Task: estimate the PBEsol result for Ba2N in R-3m (+4.5% shear strain between [11-20] and [0001]).
Answer: D(E) averaged from about 0.2 eV below to about 0.2 eV above EF 0.670 states/eV per atom, ⟨vF⟩ 2.770 10⁵ m/s, polarization-averaged intraband plasma energy 2.233 eV, direction-averaged ρλ 28.89 10⁻¹⁶ Ω m², energy relative to the unstrained structure 0.113 meV atom⁻¹ and shearing stress 0.026 GPa